Calculated properties

When CaHg2ZnS4 (P3m1) is calculated with PET-OMAD-S (machine-learned potential), the heat of formation is -0.72 eV/atom.
We ran HSE06 hybrid DFT on orthorhombic La6InPb3 (Pmm2, #25) (remark: doubtful: it relaxed to a cell whose proportions differ from the given one's by over 8%) and found that its atomic volume is 34.5 Å3/atom.
When InGaS2Se (Cmc21) (-0.75% uniaxial strain along [010]) is calculated with rVV10, the strain energy per atom is 0.161 meV atom⁻¹ and the uniaxial stress σ (positive in tension) is -0.289 GPa.
We ran AM05 on tetragonal CrCu5 (P4/mmm, #123) (constrained to the CrNi5 lattice) and found that its DOS near E_F (about ±0.2 eV) is 0.503 states/eV per atom.
When monoclinic Ta2ZrCN2 (Pm, #6) is calculated with HSE06 hybrid DFT, the DOS near E_F (about ±0.4 eV) is 0.303 states/eV per atom.
When K3NaTe4O10 (Pm) is calculated with MACE-MPA-0+D3(BJ) (machine-learned potential), the lowest ω_opt(Γ) (< 0 if imaginary) is -92.05 1/cm.
When hexagonal BaCdPH (P63mc, #186) (constrained to the BaCaPH lattice) is calculated with r2SCAN meta-GGA (remark: without LO-TO splitting), the maximum zone-center phonon frequency (no LO-TO splitting) is 1187 1/cm.
We ran GGA-PBEsol on hexagonal Sc2PBi (P63/mmc, #194) and found that its atomic volume is 21.7 Å3/atom.
When B20 PtAl (P213) (+2.4% uniaxial strain along [111]) is calculated with r2SCAN-L, the atomic volume is 14.8 Å3/atom.
We ran PET-MAD-S 1.6+D3(BJ) (machine-learned potential) on tetragonal Rb2TaSCl5 (I4mm, #107) and found that its lowest ω_opt(Γ) (< 0 if imaginary) is 20.91 1/cm.
When monoclinic SiO2 (silica) (Cc, #9) is calculated with HSE06+BSE, the binding energy of the lowest zero-momentum exciton is 1.443 eV and the refractive index at 589 nm including excitonic effects is 1.522. In the lab, it shows a refractive index of 1.47 (tridymite, at 589 nm, average over directions). In the lab, SiO2 (α-quartz, P3121) shows an exciton binding energy of 0.6 eV (single crystal, approximate, absorption edge minus first exciton peak).
When ScAl3B8 (P6/mmm) is calculated with PET-OMAD-S (machine-learned potential), the Debye characteristic temperature from elastic data is 959.2 K.